Computed values

When Fe7Co [Im-3m, No. 229] is calculated with GGA-PBE, the DOS within ~0.4 eV of EF is 0.858 states/eV per atom, the spin polarisation near the Fermi level is 14.35 % and the largest atomic spin magnetic moment is 2.319 μB.
We ran GGA-PBE on Li2SO [P63mc, No. 186] and found that its calculated density is 2.031 g/cc, its average nearest-neighbor distance ⟨dNN⟩ is 2.032 Å, its unit-cell edge length a is 3.668 Å, its unit-cell edge length c is 8.690 Å, its mean nearest-neighbor distance dNN(O) is 1.760 Å and its mean nearest-neighbor distance dNN(S) is 1.760 Å.
We ran SevenNet-0 (machine-learned potential) on AuAsO3 [C2/c, No. 15] and found that its volume per atom is 20.5 Å³/atom.
When a tin atom occupying an aluminum lattice site (site 3 of 4) in ordered In0.2Al0.8Sb [Cm, No. 8] (1 of 12 replaced) is calculated with PET-OMat-S (machine-learned potential), the energy of substitution is 0.62 eV.
When GaAl2As3 [I-4m2, No. 119] is calculated with GGA-PBEsol (remark: doubtful), the orientationally averaged electronic relative permittivity εr,∞ is 10.81 and the static refractive index n(0) averaged over directions is 3.289.
When MgCd4O5 [Cm] is calculated with SevenNet-0 (machine-learned potential), the Voigt–Reuss–Hill shear modulus is 22.93 GPa, the VRH Young's modulus is 63.67 GPa, the frequency of the highest optical mode at Γ in the computed cell is 479.9 cm-1, the ν_VRH is 0.388, the longitudinal wave speed cL in a polycrystal is 4.668 km s⁻¹ and the aggregate shear-wave velocity VS is 1.997 km s⁻¹.
When HfCu(110) [Pm-3m, No. 221] (slab thickness = 9.0 Å) is calculated with GGA-PBEsol, the work function φ is 3.94 eV.
We ran GGA-PBE on ordered Cd0.75Hg0.25S0.5Se0.5(010) [Cm, No. 8] (slab thickness = 6.5 Å) and found that its conduction band minimum below the vacuum level is 4.25 eV.
When HfSnO4(100) [P-421m, No. 113] (slab thickness = 4.8 Å) is calculated with GGA-PBEsol (remark: doubtful: it includes the strain energy of another functional's geometry), the specific surface energy is 1.35 J/m^2.
When ordered ZnSe0.4Te0.6(11-20) [R3m, No. 160] (slab thickness = 8.4 Å) is calculated with Stillinger-Weber (force field), the specific surface energy is 0.76 J/m^2.
We ran GGA-PBEsol on hexagonal germanium dioxide(0001) (slab thickness = 7.6 Å) and found that its average nearest-neighbor distance ⟨dNN⟩ is 1.759 Å, its film thickness measured between the outermost atomic centers is 5.556 Å and its closest atom–atom distance is 1.729 Å.
When a (100) surface slab of MgSn (≈11-Å-thick layer, indices in the ordered crystal's lattice basis) is calculated with PBE+SOC, the calculated bandgap is 0.00 eV.
When Ga substituting for Si (site 7 of 13) in Ge3Si13 [Pm] (7.69% Ga) is calculated with GGA-PBE, the unit-cell edge length a is 6.811 Å, the cell parameter along the b axis is 3.908 Å, the unit-cell edge length c is 13.04 Å and the ΔV/V (per-atom volumes) is 1.383 %.
When a gallium atom occupying a tin lattice site in CuCrSnS4 [Imma, No. 74] (1 of 4 replaced) is calculated with GGA-PBEsol, the unit-cell edge length a is 6.946 Å, the cell parameter along the b axis is 7.185 Å, the unit-cell edge length c is 10.09 Å, the average distance from the impurity site to the 6 nearest atoms is 2.450 Å and the ΔV/V (per-atom volumes) is -1.811 %.
We ran PET-OMat-S (machine-learned potential) on ordered Sc0.5Ga0.5N(10-10) [R-3m, No. 166] (slab thickness = 4.5 Å) and found that its specific surface energy is 1.93 J/m^2.
When the (001) surface of NaSbO2 [C2/c] (10.9 Å film) is calculated with vdW-DF-cx, the VBM depth below vacuum is 4.69 eV.
When a 2D slab of ordered InSe0.5S0.5 [R3m, No. 160] (1L nanosheet) is calculated with r²SCAN+D3(BJ), the average electron effective mass is 0.23 mₑ.
When Co substituting for Ir in IrPt3Si4 [Pm] (1 in 4) is calculated with r²SCAN (remark: doubtful: it includes the strain energy of another functional's geometry), the energy of substitution is 0.72 eV.
When a neutral Te vacancy (next to 3 Ge) in ScGe2SbTe5 [P3m1] (36-atom cell) is calculated with rVV10, the calculated largest energy gap near the Fermi level is 0.352 eV and the calculated energy of the lowest unoccupied state relative to the highest occupied state is 0.352 eV.
We ran GGA-PBE on KFe2As2 [I4/mmm, No. 139] and found that its total magnetic moment per atom is 0.31 μ_B/atom.
We ran AM05 on orthorhombic platinum silicide(010) (slab thickness = 7.3 Å) and found that its specific surface energy is 1.82 J/m^2.
When La2CrAlO6 [R-3] is calculated with PBEsol+U, the largest atomic spin magnetic moment is 2.857 μB.
In the lab, bulk SnO2 (rutile, P42/mnm) shows a band gap of 3.54 eV (298 K, direct). When tin dioxide(0001) [P3221, No. 154] (slab thickness = 10.6 Å) is calculated with GGA-PBE, the calculated bandgap is 1.73 eV.
We ran optB88-vdW on a neutral chromium vacancy defect in O3-type sodium chromium disulfide (28-atom supercell, elemental reference states) (remark: doubtful: it includes the strain energy of another functional's geometry) and found that its E_f is 3.68 eV.